Computed values

a Σ11(113) grain boundary in Cu with O for its tight atom, in a 2-fold cell / r2SCAN (VASP, on a learned potential's structure, cutoff ev: 450, mesh ang: 32) / GB segregation energy E<sub>seg</sub> per defect: -0.0500 eV / grain boundary energy (GBE): 0.33 J/m^2
a Σ27(552) grain boundary in Mo, second form, with C in hole 2 and C for its roomy atom / r²SCAN / GB segregation energy E<sub>seg</sub> per defect: -0.7 eV / grain boundary energy (GBE): 1.79 J/m^2 / excess free volume: 0.854 angstrom / specific grain boundary resistance: 1.076 fΩ m²
N-doped Mo Σ3(110) twist GB (interstitial site 2) / r²SCAN / GB segregation energy E<sub>seg</sub> per defect: -1.37 eV / excess free volume: 0.272 angstrom
second variant of the Σ7(123) boundary in iridium with silicon occupying interstice 3 / r²SCAN / GB segregation energy E<sub>seg</sub> per defect: -1.94 eV / grain boundary energy (GBE): 0.77 J/m^2 / excess free volume: 0.667 angstrom / specific grain boundary resistance: 0.72 fΩ m²
Σ13(510) grain boundary in W with S at both interstitial site 3 and the tight substitutional site, in a 2-fold supercell / PET-MAD (a learned potential) / GB segregation energy E<sub>seg</sub> per defect: -2.01 eV / grain boundary energy (GBE): 0.96 J/m^2 / excess free volume: 0.773 angstrom
Ru (10-11) GB with C segregated to interstitial site 2 and N to interstitial site 3 / LDA (VASP, on a learned potential's structure, mesh ang: 32) / GB segregation energy E<sub>seg</sub> per defect: -0.66 eV / grain boundary energy (GBE): -0.98 J/m^2
Σ13(134) grain boundary in tungsten with hydrogen segregated to interstitial site 2 / HSE06 (our DFT code, on a learned potential's structure, mesh ang: 24) / GB segregation energy E<sub>seg</sub> per defect: -0.9 eV / grain boundary energy (GBE): 2.16 J/m^2
a Σ3(112) grain boundary in Mo with S for its roomy atom, in a 2-fold cell / PET-MAD (a learned potential, grain ang: 18, relaxed ang: 12) / GB segregation energy E<sub>seg</sub> per defect: -0.85 eV / excess free volume: 0.539 angstrom
Σ11(113) boundary of cobalt with C solute in interstice 1 / r2SCAN (VASP, cutoff ev: 450, mesh ang: 32) / GB segregation energy E<sub>seg</sub> per defect: -0.69 eV / grain boundary energy (GBE): -0.52 J/m^2
Ru (20-21) grain boundary with substitutional S at the tight site / PET-MAD (a learned potential, grain ang: 16, relaxed ang: 12) / GB segregation energy E<sub>seg</sub> per defect: -0.17 eV / grain boundary energy (GBE): 0.71 J/m^2 / excess free volume: 0.580 angstrom
Σ13(134) grain boundary in rhodium with sulfur segregated to interstitial site 3 / r²SCAN / GB segregation energy E<sub>seg</sub> per defect: -2.60 eV / grain boundary energy (GBE): 0.48 J/m^2 / excess free volume: 0.606 angstrom / specific grain boundary resistance: 0.442 fΩ m²
a Σ17(410) grain boundary in Ir, second form, with S in hole 1 and N for its roomy atom, in a 2-fold cell / r2SCAN (VASP, on a learned potential's structure, cutoff ev: 450, mesh ang: 24) / GB segregation energy E<sub>seg</sub> per defect: -1.30 eV
Σ3 (112) twin boundary in tungsten with silicon replacing the host atom at the spacious site / r2SCAN (our DFT code, on a learned potential's structure, mesh ang: 48) / GB segregation energy E<sub>seg</sub> per defect: -0.26 eV
Σ5(310) Cu grain boundary (variant 2) co-doped with C (interstitial site 2) and S (tight substitutional site) / r2SCAN (VASP, on a learned potential's structure, cutoff ev: 450, grain ang: 15, mesh ang: 32, relaxed ang: 11) / GB segregation energy E<sub>seg</sub> per defect: -0.67 eV / grain boundary energy (GBE): 0.24 J/m^2
a Σ11(113) grain boundary in Rh with N in hole 1, in a 2-fold cell / r2SCAN (our DFT code, on a learned potential's structure, coarse mesh) / GB segregation energy E<sub>seg</sub> per defect: -0.46 eV
a Σ13(510) grain boundary in W with P in hole 1 / PET-MAD (a learned potential) / GB segregation energy E<sub>seg</sub> per defect: -3.39 eV / grain boundary energy (GBE): 0.1 J/m^2 / excess free volume: 0.516 angstrom